Simulation summary

With binary-encounter-Bethe (BEB) theory on Hartree-Fock orbitals with an ωB97M-V threshold, we obtain for gaseous CoF2(OH) (name: difluoro(hydroxo)cobalt) (remark: not checked against measurements) a total electron ionization cross section at 15 eV of 0.0655 Å².